| Formula | Case | Method | Remark | Shift of the top interface's electron barrier from the stoichiometric interface's [eV] |
|---|---|---|---|---|
| a shorted capacitor of wurtzite Al0.67Sc0.33N (0001) between Al(111) electrodes | 8 cation planes thick, ordered alloy with zigzag chains of the rarer cation, fcc Al strained to fit the film, abrupt single-domain model, with 1/3 N removed and 1/3 O added for each outermost cation at its top interface, polarized toward the top interface | RPBE on r2SCAN+rVV10 geometries | not checked against measurements; an electrode reconstructed; an electrode reconstructed in the reference capacitor | -0.65 |
| orthorhombic (Pca2_1) Hf0.5Zr0.5O2(001) ferroelectric capacitor with Mo(110) electrodes at zero bias | abrupt-interface single-domain slab with 8 cation planes, ordered cation arrangement, film lattice imposed in plane on bcc Mo, zero of polarization at cubic fluorite, 1/6 O inserted at the top interface per topmost cation, P toward the bottom electrode | r2SCAN+rVV10 | not checked against measurements | -0.17 |
| orthorhombic (Pca2_1) Hf0.5Zr0.5O2(111) ferroelectric capacitor with Ru(0001) electrodes at zero bias | 6 cation planes thick, ordered alloy, hcp Ru strained to fit the film, abrupt single-domain model, polarization counted from cubic fluorite, with 1 O added for each outermost cation at its top interface, polarized away from the top interface | PBEsol on r2SCAN+rVV10 geometries | not checked against measurements | 0.69 |
| orthorhombic (Pca2_1) Hf0.5Zr0.5O2(001) ferroelectric capacitor with W(110) electrodes at zero bias | 8 cation planes thick, ordered alloy, bcc W strained to fit the film, abrupt single-domain model, polarization counted from cubic fluorite, with 1/2 O added and 1/2 H added for each outermost cation at its top interface, polarized away from the top interface | PBEsol on r2SCAN+rVV10 geometries | not checked against measurements | 0.03 |
| parallel-plate capacitor of wurtzite-type Al0.67Sc0.33N(0001) with both Pt(111) plates grounded | 8 cation planes thick, ordered alloy with zigzag chains of the rarer cation, fcc Pt strained to fit the film, abrupt single-domain model, with 1/3 N removed for each outermost cation at its top interface, polarized toward the top interface | LDA on r2SCAN+rVV10 geometries | not checked against measurements; a band edge may be pinned at the Fermi level | -1.76 |